Simulation summary

the reaction Ti(N(CH3)2)3(Cp)* → Ti(CH3NCH2)(N(CH3)2)2(Cp)* + H* on Si/Ti-terminated C54-TiSi2(131) (axes a < b < c) was studied in harmonic transition-state theory on rev-vdW-DF2 (remark: this method missed its lab check on barriers; a bond is so stretched that an adsorbate may be little more than its pieces; the barrier may be too low, as DFT didn't follow the whole path), where its log₁₀(k_−1/s⁻¹), reverse step, per site with θ = 1 for each reacting adsorbate, T = 300 °C equals 2.0.